hexagonal silver iodate (space group P6_3), W_I center, 16.7% W doping by r2SCAN => ⟨dNN⟩ (dopant site, 3-fold coordination) 1.777 Å, change in average atomic volume -5.183 %
HfZrSn2N4Cl4, 2D sheet by BLYP => ΔEf -0.93 eV atom⁻¹
tetragonal Sr2TiSnO6 (space group I4/m) by MACE-MPA-0 (machine-learned potential) (remark: doubtful: the cell and its end members may not have kept one structure) => ΔH_mix relative to SrTiO3 (I4/mcm) and SrSnO3 (I4/mcm) 1.341 meV per atom
IrCo3Ru2 (space group P-3m1), (10-10) surface, 9.1 Å film by PBEsol => net magnetic moment μ 0.82 μB/atom
orthorhombic Ni2SiGe (space group Pmc2_1), (010)-oriented surface, slab thickness = 11.3 Å by rev-vdW-DF2 => calculated bandgap 0.00 eV
monoclinic GeSiN2O (space group Cc), (010)-oriented surface, slab thickness = 5.6 Å by PBEsol => mean distance to the closest neighbouring atom 1.676 Å, z_max − z_min of the slab's atomic positions 4.337 Å, separation of the closest pair of atoms 1.623 Å
SnSiGe2O8 (space group P-1) by PBE => mean interatomic distance between silicon and its 6 nearest neighbouring atoms 1.838 Å
triclinic HfZrSiO6 (space group P1) by PBEsol => static εr 4.9
cubic SrPt2 (space group Fd-3m), Vac_Sr (q = 0) center, Pt-rich environment, 24 atoms per supercell by PBEsol (remark: doubtful: it includes the strain energy of another functional's geometry) => formation enthalpy 0.32 eV
pyrite palladium diselenide, Sb_Se center, 6.25% Sb doping by r2SCAN => density of states within about 0.4 eV of the Fermi energy 0.529 states/eV per atom
orthorhombic HfWO4 (space group Cmmm), (010)-oriented surface, slab thickness = 3.5 Å by WC (remark: doubtful: it includes the strain energy of another functional's geometry) => surface energy per unit area 1.30 J/m²
monoclinic HfTi2VO8 (space group Pm) by PBEsol => largest on-site spin moment 0.733 μB
orthorhombic VCoAg (space group Imm2), (100)-oriented surface, slab thickness = 7.4 Å by LDA (remark: doubtful) => workfunction 4.47 eV
In3GaN4 (space group P3m1), neutral N vacancy (site 3 of 4), 32-atom cell, from the pure elements by SevenNet-l3i5 (machine-learned potential) => formation enthalpy 1.88 eV
monoclinic In2GaAlP4 (space group Cm) by PBEsol => volume 22.7 Å^3/atom
trigonal Cd3Zn3S4Se2 (space group P3m1) by PBE => lattice parameter a 4.074 Å, c-axis length 20.21 Å